Calculated properties

According to DFT-PBEsol, a (1 0 0)-oriented Ag2LaSi2 surface (I4/mmm, #139) (6.4 Å film) has a work function Φ of 4.00 eV.

At the DD-r2SCANH level, ordered AlTa0.5Nb0.5O4 (Cm, #8) shows a calculated max. energy gap near EF of 6.464 eV and a calculated E_gap (HOMO-LUMO) of 6.464 eV.

At the hybrid DFT (HSE06) level, a copper atom occupying a platinum lattice site (site 2 of 4) in Pt9NbZr2 (P4/mmm, #123) (1 in 18) (remark: doubtful: the average over energy may be far from the value at the Fermi level itself, and can even change the other way) shows a density of states within about 0.4 eV of the Fermi energy of 0.583 states/eV per atom.

At the r2SCAN+SOC level, a tin atom occupying a molybdenum lattice site in Al5Mo (P6_322, #182) (1 in 8) shows a density of states within about 0.4 eV of the Fermi energy of 0.302 states/eV per atom.